## Hf2Ru4SnGe (P4/mmm)
r2SCAN results
formation energy: -0.68 eV atom⁻¹

## terbium metaborate (TbB3O6) (C2/c)
r2SCAN results
density: 4.97 g/cm³
E_compound − E_competing phases: 25 meV atom⁻¹

## L10 CoPt (P4/mmm), (101) surface, slab: large
r2SCAN results
E_ad of O using r²SCAN: 0.11 eV

## LaHfNbO6 (Pna21), neutral O vacancy, O-rich
HSE06 results
formation energy E_f: 6.19 eV

## lithium tellurate (Li2TeO4) (Pbcn)
r²SCAN+rVV10 results
density: 4.81 g/cm³
E_compound − E_competing phases: -39 meV atom⁻¹
cohesive energy E_c: 4.17 eV atom⁻¹
experiment: Li2TeO4 (tetragonal, distorted inverse spinel, P4122): density 4.48 g/cm³ (measured density)

## FeHfN2 (P3m1)
r2SCAN results
mean atomic volume: 11.9 Å^3/atom

## Ca23PbW7PoO48 (P-1)
r2SCAN results
magnetic moment: 0.00 μB per atom

## Cu2SiTe3 (Cc), hydrogen interstitial
a hydrogen-like model (on r²SCAN's band mass) results
remark: a hydrogen-like estimate
E_A − E_V: 0.03 eV
trap depth of the deepest defect level, relative to the nearest band edge: 0.03 eV